DFT results

## 312 MAX phase Ti₃C₂Ge
WC results
density of states within about 0.4 eV of the Fermi energy: 0.308 states/eV per atom

## Ag12Sn3Sb [Pmm2]
DFT-r2SCAN results
density of states within about 0.4 eV of the Fermi energy: 0.250 states/eV per atom

## S5 Se3 Sn1 W3 [P3m1]
PBE+D3(BJ) results
density of states within about 0.4 eV of the Fermi energy: 0.175 states/eV per atom

## Co6 Li1 P4 [P6̄m2], (101̄0) biaxial strain, ε = +4.5%
DFT-PBEsol results
density of states within about 0.4 eV of the Fermi energy: 0.669 states/eV per atom

## Nb2ZrTiO8 [Pmm2]
revTPSS results
remark: doubtful
density of states within about 0.4 eV of the Fermi energy: 0.406 states/eV per atom
spin polarization near the Fermi level: 88.81 %

## ReMoO6 [P21/m], +6.75% shear strain between [001] and [010]
DFT-PBE results
density of states within about 0.4 eV of the Fermi energy: 0.180 states/eV per atom
ΔE vs. the undeformed cell: 36.14 meV per atom
shearing stress: 12.18 GPa

## Mo₂C (dimolybdenum carbide) [Pbcn], +3% strain along the [100] axis, no transverse cell relaxation
DFT-PBE results
density of states within about 0.4 eV of the Fermi energy: 0.632 states/eV per atom
ΔE vs. the undeformed cell: 13.90 meV per atom
applied uniaxial stress (σ > 0 for tension): 12.20 GPa

## O8 Ti3 V1 [P4̄m2], at 5 gigapascals
LAK results
density of states within about 0.4 eV of the Fermi energy: 0.219 states/eV per atom
spin polarization near the Fermi level: 99.19 %
max. atomic spin moment ms: 1.039 μB

## Hf1 O8 Ti2 W1 [Imm2]
DFT-r2SCAN results
remark: doubtful: the average over energy may be far from the value at the Fermi level itself, and can even change the other way
density of states within about 0.4 eV of the Fermi energy: 0.281 states/eV per atom
spin polarization near the Fermi level: 74.37 %

## Au1 I4 In1 [R3̄m]
PBE+rVV10L results
density of states within about 0.4 eV of the Fermi energy: 0.800 states/eV per atom

## Co3Ni3Sn4TeS3 [Cm]
DFT-PBEsol results
density of states within about 0.4 eV of the Fermi energy: 0.658 states/eV per atom

## B5 N8 Sb3 [P3m1]
r²SCAN+D3(BJ)-ATM+SOC results
density of states within about 0.4 eV of the Fermi energy: 0.082 states/eV per atom

## Ru1 Se4 Ta1 [P2₁/c]
DFT-PBE results
density of states within about 0.4 eV of the Fermi energy: 0.599 states/eV per atom

## TiS (titanium monosulfide) [R3̄m], same cell size and shape as MnS
r²SCAN+rVV10 results
density of states within about 0.4 eV of the Fermi energy: 1.051 states/eV per atom

## Co2 O3 Sr1 [Cmmm], (001)-layered antiferromagnetic order
PW91+U results
density of states within about 0.4 eV of the Fermi energy: 0.659 states/eV per atom
max. atomic spin moment ms: 2.696 μB

## Fe3CoPd4Ni4 [Pmm2], +1.6% biaxial strain in the (001) plane
DFT-PBEsol results
density of states within about 0.4 eV of the Fermi energy: 0.870 states/eV per atom
spin polarization near the Fermi level: -61.46 %
max. atomic spin moment ms: 3.108 μB
ΔE vs. the undeformed cell: 5.418 meV per atom
average in-plane stress (σxx + σyy)/2 (tensile > 0): 4.058 GPa